First-principles data

crystal  symmetry  theory  N(E) within ~0.2 eV of EF [states/eV per atom]  ⟨vF⟩ [10⁵ m/s]
ZrCoNiZn  F-43m  DFT-LDA  0.842  3.158